Calculated properties

near-interface Se vacancy with one extra H atom in the a-Al2O3/1L WSe2 stack, at a depth of 1.6 Å in single-layer WSe2 from interface 1 by r2SCAN+rVV10 (remark: one site in one model; the passivant doesn't stay bonded at the defect; includes a wider rearrangement of the stack; the defect moves or rebonds away from this site; its depth differs with its charge; the same calculation in HSE06 missed its lab check) → transition level above valence band of monolayer WSe2 (+1/0) 0.87 eV, transition level above valence band of monolayer WSe2 (0/-1) 0.98 eV